DFT results

[r2SCAN] quartz (silica) (P3221, #154), As substituting for Si paired with B substituting for Si (As_{Si}–B_{Si}), charge 0, C1 symmetry, local vibrational mode: the highest of 3, in a phonon gap (remark: its lab check passed, but had no case like this; the structure may be metastable in r2SCAN): harmonic vibrational frequency = 954 cm^-1, mode wavenumber in the harmonic approximation (defect B as B-10 rather than B-11) = 967 cm^-1, ¹⁸O-labelled mode wavenumber in the harmonic approximation (label replacing one ¹⁶O at 1.73 Å from the B of the defect) = 951 cm^-1
[scalar-relativistic CCSD(T)] an isolated pair of neutral P and Mo atoms, lowest electronic state found, relative to the separate atoms (remark: not checked against measurements): interaction energy at a separation of 0.5 Å = 1189.5 eV, interaction energy at a separation of 0.6 Å = 679.2 eV, interaction energy at a separation of 0.7 Å = 419.7 eV, interaction energy at a separation of 0.8 Å = 268.5 eV, interaction energy at a separation of 0.9 Å = 172.0 eV, interaction energy at a separation of 1 Å = 108.8 eV
[rev-vdW-DF2] Al(CH3)2F(a) → Al(CH3)F(a) + CH3(a) on the molybdenum (321) surface (remark: this method puts whole depositions too far uphill): reaction energy at infinite separation of the adsorbed species = -0.64 eV
[r2SCAN+rVV10] monoclinic (P21/c) Hf0.5Zr0.5O2 with uncompensated vacancies on 3.12% of the O sites, clamped to the polar phase's (001) plane at +2% biaxial strain, in its own lowest orientation, one quasi-random Hf16Zr16O62 cell (remark: not checked against measurements): computed bandgap energy (counting any defect levels) = 1.17 eV
[rev-vdW-DF2] EtCOOH adsorbed on bare NiSi(010), in the setting Pnma, whose b is the shortest axis, coverage 0.89 per nm², intact (remark: the thin slab distorts; the surface is metastable, as it has a lower form; at best metastable, as a reacted form is lower in r2SCAN+rVV10; a bond of the surface opens): shortest bond from adsorbate O to surface Si = 1.71 Å
[HSE06-D3(BJ)//r2SCAN+rVV10] amorphous WO3 with 4.1 OH per nm² (a model of tungsten's native oxide), reaction O-[C4H13NSi]* + MoO2Cl2 → O-MoOCl2(O[C4H13NSi])* at a full inhibitor layer of bis(dimethylamino)dimethylsilane (bound by SiMe2(NMe2)2 + 2 H* → SiC4H13N* + C2H7N; 2.0 per nm²), less one molecule per cell,, 1.46 nm² cell (remark: not checked against measurements; one patch of a glass that a learned potential made): transition-state energy relative to the separated reactants = 0.35 eV, activation barrier relative to the adsorbed state = 1.80 eV, adsorbed-product state energy with respect to the isolated reactants = -0.21 eV
[transition-state theory on r2SCAN+rVV10] disordered RuO2 on Ru(0001) with an OH density of 3.8 nm⁻² (ruthenium native-oxide model), reaction O-H* + SiMe3(NMe2) → O-SiMe3* + HNMe2 (SiMe3(NMe2) = (dimethylamino)trimethylsilane), 1.57 nm² supercell, gas pressure 10 Pa (remark: this method missed its lab check on sticking probabilities; a structure isn't fully relaxed; includes a change of the surface's moments; includes a rearrangement of the surface; its electronic state is in doubt; one patch of a glass that a learned potential made; other bonds change too; with estimated vibrations): Arrhenius activation energy of the reaction from the adsorbed state at 250 °C = 0.99 eV, log10 of the frequency factor for reaction of the adsorbed molecule in s⁻¹ at 250 °C = 14.9, base-10 logarithm of the unimolecular rate constant from the adsorbed state in s⁻¹ at 250 °C = 5.4
[r2SCAN-D4//ωB97X-D3(BJ)] gas-phase dissociative electron attachment e⁻ + InMeBr2 → InBr2⁻ + CH3 (remark: not checked against measurements): thermochemical threshold Eth(0 K) = -0.87 eV
[HSE06 (relaxed in HSE06)] O-site F dopant in a-InGaZnO4 (remark: a learned potential made the glass; not checked against measurements; some sites trap no further electrons; some of its traps are shallow in r2SCAN, and may ionise in a larger cell): SD of the (+1/-1) CTL over sites = 0.38 eV
[r2SCAN] interstitial H in amorphous In-Ga-Zn oxide (In:Ga:Zn = 1:4:1), mean over sites (remark: a learned potential made the glass; not checked against measurements; leaves out levels buried in the valence band, so may be too shallow; some of its traps are shallow in r2SCAN, and may ionise in a larger cell): filled Kohn-Sham defect level relative to the conduction band minimum (charge -1, as a hydroxyl beside two trapped electrons) = -0.70 eV
[PBE0-D3(BJ)] gaseous Rh(hfac)(chd), chd: 1,3-cyclohexadiene, hfac: hexafluoroacetylacetonato: Rh-O bond distance, center to ligand = 2.050 Å, shortest Rh-C bond length (center to ligand) = 2.067 Å, d_max(Rh-C), center to ligand = 2.114 Å, intrinsic atomic orbital (IAO) charge of the central Rh atom = 0.63 e, Bader charge of the central Rh atom = 0.68 e
[HSE06] CdI2-type hafnium disulfide, La substituting for Hf (La_{Hf}) (remark: this charge state isn't settled): d_min(La–S), q = +3 = 2.67 Å, magnitude of the La displacement from its lattice site for defect charge +3 = 2.42 Å, d_min(La–S), q = -1 = 2.70 Å, magnitude of the La displacement from its lattice site for defect charge -1 = 0.61 Å
[rev-vdW-DF2] the reaction cyclo[C(CH3)N(CH3)SiHN(CH3)]* → cyclo[C(CH3)N(CH3)SiN(CH3)]* + H* on Ir(111) (remark: this method missed its lab check): forward activation barrier from the adsorbed reactant = 1.10 eV
[HSE06 on r2SCAN geometries] amorphous In-Ga-Zn oxide (In:Ga:Zn = 3:2:1), H atom (of a hydroxyl; nearest O at 0.979 and 1.93 Å; its O has In at 2.10 Å (which has 5 O), Zn at 2.17 Å (5 O), In at 2.41 Å (4 O)) at interstitial H (charge -1; as a hydroxyl; nearest metals Zn at 2.3 Å, In at 2.5 Å, Ga at 2.6 Å, In at 2.8 Å and In at 3.4 Å) (remark: such values missed their lab check, which had only other elements; a learned potential made the glass; it may ionize in a larger cell; metals trap two of the electrons, and in HSE06 such forms are almost never as stable as charge +1): ²H quadrupole coupling constant C_Q = 0.259 MHz, asymmetry ηQ of the quadrupole coupling tensor = 0.01
[r2SCAN] W at the Ru(0001)/TiN(111) coincidence interface with Ti-terminated TiN, one solute per 1.01 nm² of interface, lattice-matched at 16:13 surface cells with a 13.9° twist, mismatch strain of 0.3% and 0.3% taken up by TiN (remark: not checked against measurements; an idealized interface, with no sites tried inside the TiN): lowest segregation energy, referenced to a substitutional site in bulk Ru (negative values favour segregation) = -0.11 eV
[ωB97M-V//ωB97X-D3(BJ)] gaseous ZnMe(SMe2), name: (dimethyl sulfide)(methyl)zinc (remark: not checked against measurements): adiabatic IE = 4.96 eV
[RPBE] Mo3Si (Pm-3n), Si vacancy (remark: the same calculation in r2SCAN missed its lab check on diffusion in compounds): effective E_f of the defect in stoichiometric material at 300 °C = 2.82 eV
[optB88-vdW//r2SCAN+rVV10] bare W(110), reaction [C2H6N]* + Hf(OiPr)4 → OiPr* + [C2H6N]Hf(OiPr)3 (Hf(OiPr)4 = tetraisopropoxohafnium) at a full inhibitor layer of bis(dimethylamino)dimethylsilane (bound by SiMe2(NMe2)2 → SiC4H12N* + C2H6N*; 1.3 per nm²), 1.48 nm² cell (remark: not checked against measurements; from a constrained structure, not a true saddle): transition-state energy relative to the separated reactants = 0.98 eV, activation barrier relative to the adsorbed state = 2.19 eV
[harmonic transition-state theory on r2SCAN+rVV10//rev-vdW-DF2] reaction cod* + O* → cyclo[CH2CH2CHCHCH2CHCHCH]* + OH* on Rh(111), cod: 1,5-cyclooctadiene (remark: the same calculation in rev-vdW-DF2 missed its lab check on barriers; the slab's lower magnetic state isn't used): log10 of the site-normalized forward rate constant in s⁻¹ at unit coverages, 200 °C = 2.9, log10 of the site-normalized forward rate constant in s⁻¹ at unit coverages, 300 °C = 4.7, log10 of the site-normalized forward rate constant in s⁻¹ at unit coverages, 400 °C = 6.0, lg(k_rev/s⁻¹) at 300 °C, site-normalised, unit coverages = 0.6
[HSE06 on r2SCAN+rVV10 geometries] Sb-doped layered hexagonal GaN (4.17% of cation sites, layers held flat), zero stress, one Ga46Sb2N48 special quasirandom structure (SQS) (remark: not checked against measurements): energy relative to the wurtzite phase = 484.2 meV per formula unit
[r2SCAN+rVV10] Pca2₁ ZrO2 with Y on 12.5% and Mo on 6.25% of the cation sites, zero stress, one Zr26Y4Mo2O64 special quasirandom structure (SQS): cell volume normalized per cation site = 34.54 Å3, average polar distortion amplitude per anion, measured from the fluorite positions = 0.264 Å
[r2SCAN on r2SCAN+rVV10 geometries] amorphous Al2SiO5, one H2O molecule, at one cell's bottleneck, in a ring of 4 Al, 2 Si and 6 O atoms, centred 1.54 Å from the nearest atom of the undisturbed glass, closest contact H to O 1.48 Å (remark: not checked against measurements; a learned potential made the glass; bonds of the glass change; for the intact gas, which may also react with the glass; a lower path may be missing): activation energy for permeation, from the gas phase to the top of the easiest path through the glass = 0.69 eV, bottleneck energy of the easiest diffusion path through the glass, relative to the most stable site = 1.96 eV
[RPBE//r2SCAN+rVV10] surface-fluorinated monoclinic HfO2(-111) (F coverage: 18.3 atoms/nm²), ligand transfer F* + TiCl4 → Cl* + TiFCl3, which hands Cl to a top Hf atom (originally bonded to 5 F and 3 O; already with 1 Cl in place of as many F), periodic surface cell, 1.31 nm² in area (remark: r2SCAN+rVV10 missed its lab check on barriers; the saddle may be that of another motion; the starting surface has a lower form; the surface is metastable, as it has a lower form): Ea from the adsorbed state = 0.39 eV, transition-state energy relative to the separated reactants = 1.72 eV, barrier for the reverse step, starting from an intermediate = 0.12 eV
[PBEsol] clean Si(001)-(2×1) surface, band of the rock of SiH3 bonded to C (mixed with the motion of the slab's own bonds; skeletal bend at C bonded to four Si; the lower in wavenumber of 2 such; one mode per cell) at the reacting site after the step SiH4(g) → SiH3* + H* (at the two atoms of one dimer (bare Si and bare C)), computational cell 2.4 nm² in area (remark: not checked against measurements; the product may have lower forms): per-cell infrared absorption intensity for light polarized normal to the surface = 0.1 km/mol
[r2SCAN] a-InGaO (In:Ga = 1:1), O atom (bonded to 3 Ga; 3.48 Å from the defect) at an O vacancy holding two H (charge +2; as one H on metal and a hydroxyl; the missing O was bonded to 1 In and 2 Ga; nearest metals In at 2.0 Å, Ga at 2.2 Å, Ga at 2.2 Å, Ga at 3.2 Å and In at 3.3 Å) (remark: not checked against measurements; a learned potential made the glass; the structure isn't a minimum in HSE06; without the cell's charged background, about 0.2 eV higher per unit of positive charge; with the core hole its sign may differ): initial-state O 1s core-level shift (CLS) from the mean O binding energy in the defect-free film = 0.61 eV, O 1s BE shift (initial state only, same atom, defective minus pristine) = 0.66 eV
[CCSD(T)//PBE0-D3(BJ)] the gas-phase reaction InMe(NH2)2 → In(NH2)2 + Me (remark: not checked against measurements): ΔH_diss(298 K) of the bond = 268.2 kJ/mol
[ωB97M-V/C-PCM//B3LYP-D4] reaction of the HF2⁻ anion with Sn(OH)3–OSn(OH)3 (model compound for SnO2) that cleaves the Sn–O linkage in water, no further explicit waters, etchant at 1 mol/L, an alternative to the lowest path found, a path on which the metal first binds the new group (remark: this method missed its lab check; the metal has fewer neighbors than in many solids, so may react far more easily than its film; the metal may hold too few waters; with so few waters the separated reactants lie too high, so the etchant seems too reactive; ωB97M-V's barriers on metals are below measured ones; forms with a further bridge, which can be much lower, were left out): activation free energy at 25 °C (largest rise from the reactants or any earlier minimum) = 122.7 kJ/mol
[harmonic transition-state theory on RPBE//rev-vdW-DF2] reaction Ti(CH3NCH2)(N(CH3)2)* → Ti(N(CH3)2)* + CH3NCH2* on Si-terminated TiSi(210) (axes b < c < a) (remark: the saddle has no imaginary mode on a rigid slab): log10(k1/s⁻¹), forward step, T = 200 °C = -0.5, log10(k1/s⁻¹), forward step, T = 300 °C = 1.9, log10(k1/s⁻¹), forward step, T = 400 °C = 3.5, lg(k_rev/s⁻¹) at 300 °C, site-normalised, unit coverages = 11.8
[rev-vdW-DF2//r2SCAN+rVV10] initially bare Ge(100), with buckled dimers (p(2×2)), after adsorbing 4.7 HCl per nm², removal of one surface atom as GeCl2(g), 1.28 nm² cell (remark: not checked against measurements; a rebuilt layer, which a real surface needn't reach; an upper bound): E_rem, lowest value among the sites found, any ligands sourced from the surface = 1.72 eV
[rev-vdW-DF2//r2SCAN+rVV10] initially bare Ru(10-10), after adsorbing 17.4 O per nm², removal of one surface atom as Ru(g), 0.92 nm² cell (remark: not checked against measurements; a rebuilt layer, which a real surface needn't reach; an upper bound; r2SCAN+rVV10's magnetism here may be an artefact): E_rem, lowest value among the sites found, any ligands sourced from the surface = 8.53 eV
[PBE0-D3(BJ)//ωB97X-D3(BJ)] electron-impact fragmentation of PtOBr2 gas into the cation PtOBr⁺ and the atomic anion Br⁻ (remark: not checked against measurements; a ground state's spin is unsure): thermochemical threshold Eth(0 K) = 8.71 eV
[B2GP-PLYP-D3(BJ)//ωB97X-D3(BJ)] gas-phase ion-pair formation e⁻ + Hf(OMe)4(PH3) → Hf(OMe)3(PH3)⁺ + OCH3⁻ + e⁻ (remark: not checked against measurements): thermochemical threshold Eth(0 K) = 7.95 eV